Computed values

C₅H₈N₄O (P2₁/c, monoclinic); r²SCAN+rVV10; ⟨V_Bader⟩(C) 8.8 Å³; ⟨V_Bader⟩(H) 4.0 Å³; ⟨V_Bader⟩(O) 15.7 Å³; ⟨V_Bader⟩(N) 18.4 Å³
Fe₂Rh (I4/mmm, tetragonal); r2SCAN; interband ε_2 at 3 eV 19; interband ε_2 at 5 eV 6.9
Ca3Al2As4 (Pnnm); r2SCAN; d_NN(Al–As) 2.45 Å; d_NN(Ca–As) 2.91 Å
LaHf₂Ir₂ (I4/mmm, tetragonal); r2SCAN; reflectivity (450 nm) 43 %; reflectivity (550 nm) 50 %; reflectivity (633 nm) 54 %; reflectivity (650 nm) 54 %
C₄H₁₈B₁₂ (C2/c, monoclinic); HSE06; calculated E_g (direct) 5.12 eV; calculated E_gap with SO coupling 5.05 eV
YZrRhCu (F-43m, cubic); r2SCAN; unscreened plasma frequency 4.71 eV; RMS Fermi velocity 4.61 ×10⁵ m/s; ρ·λ 10.6 ×10⁻¹⁶ Ω m²
La₁₂Si₅Bi (Immm, orthorhombic); r2SCAN; elastic modulus c44 18.4 GPa; elastic modulus c55 20.6 GPa; elastic modulus c66 22.4 GPa
YCuS₂ (P-42₁m, tetragonal); HSE06; calculated E_g (direct) 2.31 eV; calculated E_gap with SO coupling 2.30 eV
C₁₈H₁₂FNO₃ (P-1, triclinic); r²SCAN+rVV10 shifted to the HSE06 gap; refractive index at 589 nm nearly normal to the bc plane 1.78; 589 nm refractive index for polarization 31° off the c-axis 1.92; refractive index at 589 nm in a direction 33° from the b axis 2.24
LuCoI (P-3m1, trigonal); r²SCAN+rVV10; magnitude of the Co spin magnetic moment with spin-orbit coupling 1.58 Bohr magnetons; net spin moment μ_S from a spin-orbit calculation 1.12 μB per formula unit
Ba₂CdBiAs (Cmc2₁, orthorhombic); r²SCAN+rVV10; ⟨V_Bader⟩(Ba) 30.7 Å³; ⟨V_Bader⟩(Cd) 26.0 Å³; ⟨V_Bader⟩(Bi) 49.1 Å³; ⟨V_Bader⟩(As) 41.7 Å³
C₄H₄IN₃ (Cmce, orthorhombic); r²SCAN+rVV10; principal component of the electric field gradient at the iodine site 113 ×10²¹ V/m²; electric field gradient asymmetry η at the iodine nucleus 0.13; size of the I NMR quadrupolar coupling C_Q 1884 MHz; highest-frequency I NQR line 563 MHz
BaMgAgGe2 (I-4m2); r2SCAN; volume per atom 23.6 Å³/atom
Mn₂₃B₆ (Fm-3m, cubic); r2SCAN; d_NN(Mn–B) 2.14 Å; Mn–Mn nearest-neighbor distance 2.44 Å
Y2TaMnSi2 (P-4m2); r2SCAN; reflectivity (450 nm) 46 %; reflectivity (550 nm) 44 %; reflectivity (633 nm) 44 %; reflectivity (650 nm) 44 %
CaScS₂F (P4/nmm, tetragonal); r2SCAN; ⟨V_Bader⟩(Ca) 12.1 Å³; ⟨V_Bader⟩(Sc) 10.5 Å³; ⟨V_Bader⟩(S) 28.8 Å³; ⟨V_Bader⟩(F) 12.3 Å³
Nb₂Co₄Zn₃ (C2/m, monoclinic); r2SCAN (remark: metallic, and in good metals electrons carry most of the heat); K/G 2.19; P-wave velocity V_P 5.54 km/s; transverse elastic wave velocity v_t 2.95 km/s; average speed of sound 3.30 km/s; Debye temp. 415 K; κ_L,min 1.1 W/(m·K)
Sc₄AuGa₃ (Pmm2, orthorhombic); r2SCAN; spontaneous magnetization 0.025 T; degree of spin polarisation at the Fermi energy 20 %
Bi2(SO4)3 (R-3c); r²SCAN shifted to the HSE06 gap+SOC; direct absorption edge (α = 1 μm⁻¹) 4.22 eV; calculated blueshift of the absorption onset from the bandgap 0.02 eV; direct absorption edge (α = 10 μm⁻¹) 4.71 eV; direct optical absorption coefficient α at λ = 589 nm 0.00 per μm; maximum theoretical PV efficiency for a 0.5-micrometer-thick absorber (direct absorption only) 0.0 %
Ta₃NbIn₂C₂ (P3m1, trigonal); r2SCAN; average Ta Bader charge 1.27 e; average Nb Bader charge 1.19 e; average In Bader charge -0.50 e; average C Bader charge -2.00 e
Ba₃In₂MoO₉ (Immm, orthorhombic); r2SCAN; volume per atom 14.4 Å³/atom
LuTa₇O₁₉ (P-6c2, hexagonal); r2SCAN; energy separation between the two highest valence bands 0.00 eV
Ti₂Ta₂Ir (I4/mmm, tetragonal); r2SCAN; DOS(E_F) 0.91 per eV per atom
EuMn₂O₃ (P-3m1, trigonal); r²SCAN+U; interband ε_2 at 3 eV 1.6; interband ε_2 at 5 eV 2.3